We ran r2SCAN+D3(BJ)-ATM on the AgCu3(11-20) surface (R-3m) (4.0-Å-thick slab) and found that its work function is 4.3 eV. When the Ga3AlN4(11-20) surface (R3m) (4.7-Å-thick slab) is calculated with r2SCAN, the ionization energy is 5.6 eV.